Computed values

- Pd3Au [Cmmm]: DFT (PBEsol) volume 15.1 Å^3/atom
- Cu2ZnGeTe4 [I-42m]: DFT (PBEsol) volume 26.6 Å^3/atom